First-principles data

Q: What does r2SCAN+rVV10 give for C8H16N2O3 (P-1)?
A: The C 2p orbital occupancy per atom is 2.7, the C 2p-band center vs. VBM (occupied states) is -4.54 eV, the H 1s orbital occupancy per atom is 0.6, the H 1s-band center vs. VBM (occupied states) is -4.97 eV, the O 2p orbital occupancy per atom is 4.8 and the O 2p-band center vs. VBM (occupied states) is -3.02 eV.